r2SCAN+rVV10 run on ordered RbI0.75Br0.25 in Cmmm finished: average Bader volume of Rb = 30.6 Å^3, average Bader volume of I = 63.4 Å^3, average Bader volume of Br = 52.0 Å^3